Simulation summary

## WBO₃ (R3̄c), start: r²SCAN
DFT (r²SCAN) results
band gap of the r2SCAN run from which G0W0 starts: 1.59 eV

## T′-La2CuO4 (I4/mmm), start: r²SCAN
DFT (r²SCAN) results
band gap of the r2SCAN run from which G0W0 starts: 0.38 eV

## mcconnellite (cuprous chromite), start: r²SCAN
DFT (r²SCAN) results
band gap of the r2SCAN run from which G0W0 starts: 1.94 eV